First-principles data

intermetallic CaZnBi₂ (I4/mmm, tetragonal), (100) slab | r2SCAN | surface energy 0.48 J/m²
strontium zirconium oxide Sr₂Zr₇O₁₆ (R3̄, rhombohedral), (112̄3) slab | r2SCAN+rVV10 | surface energy 1.13 J/m²
Fe5Pt (Cmmm), (010) surface | r2SCAN | surface energy 2.55 J/m²
calcium yttrium oxide CaY₂O₂ (I4/mmm, tetragonal), (107) slab | r2SCAN+rVV10 | surface energy 0.87 J/m²
intermetallic LiMg₃Ga₃ (Cmcm, orthorhombic), (113) slab | r2SCAN | surface energy 0.69 J/m²
intermetallic Ni₂Ga (P6₃/mmc, hexagonal), (112̄4) slab, spin polarization neglected | r2SCAN | surface energy 1.92 J/m²
scandium aluminate (P6₃cm, hexagonal), (101̄0) slab | r2SCAN | surface energy 1.46 J/m²
Y3Cu2Al7 (R-3m), (01-18) surface | r2SCAN | surface energy 1.51 J/m²
lutetium magnesium sulfide Lu₂MgS₄ (Pnma, orthorhombic), (121) slab | r2SCAN | surface energy 0.78 J/m²
ThCr₂Si₂C (P4/mmm, tetragonal), (001) slab | r2SCAN | surface energy 1.89 J/m²
sodalite-type tetracalcium trialuminate, (110) slab | r2SCAN+U (remark: may be polar) | surface energy 1.64 J/m²
spinel cadmium indate (Fd3̄m, cubic), (100) slab | r2SCAN (remark: may be polar) | surface energy 1.47 J/m²
intermetallic VMnGa₅ (Cmmm, orthorhombic), (210) slab | r2SCAN (remark: perhaps lowered by a distortion) | surface energy 1.21 J/m²
mercury tin arsenide HgSnAs₂ (I4̄2d, tetragonal), (103) slab | r2SCAN+rVV10 | surface energy 0.57 J/m²
intermetallic Rh₃CuAl₂ (P4/mmm, tetragonal), (102) slab | r2SCAN | surface energy 2.38 J/m²
CdSnGeAsP (P1, triclinic), (110) slab | r2SCAN | surface energy 0.61 J/m²
alpha-PbO2-type zinc fluoride, (021) slab | r2SCAN | surface energy 0.66 J/m²
LaLu(PO4)2 (I-4m2), (100) surface | r2SCAN | surface energy 0.63 J/m²
iron aluminum silicide Fe₄Al₃Si (I4/mmm, tetragonal), (211) slab | r2SCAN | surface energy 1.93 J/m²
copper indium selenide Cu₉In₁₁Se₂₀ (I4̄, tetragonal), (211) slab | r2SCAN+rVV10 | surface energy 0.49 J/m²
P4S3 (Pnma), (100) surface | r2SCAN+rVV10 | surface energy 0.17 J/m²
yttrium aluminum nitride YAl₃N₄ (Cm, monoclinic), (010) slab | r2SCAN | surface energy 1.22 J/m²
full-Heusler Co₂TiGe, (110) slab | r2SCAN | surface energy 2.20 J/m²
Ag₂BeSiTe₄ (I4̄, tetragonal), (102) slab | r2SCAN | surface energy 0.37 J/m²